Calculated properties

A neutral Y_i center in tetragonal CaY3Ag4 (space group P4/mmm, No. 123) (32-atom cell) was studied in r2SCAN+rVV10, where its N(E) within ~0.4 eV of EF equals 0.658 states/eV per atom.
Within WC, TiNb2WCo2 (space group I4mm) is found to have a N(E) within ~0.4 eV of EF of 1.110 states/eV per atom.